We ran DFT (r2SCAN) on ruthenium substituting for aluminum at the (211) twin boundary in θ-CuAl2 (substituting for Al 0.8 Å from the boundary plane, one solute atom per 0.74 nm²) (remark: not checked against measurements; the solute relaxes over 1 Å off that site) and found that its energy of the segregated solute minus that of the solute on a substitutional site in bulk CuAl2 is -0.90 eV.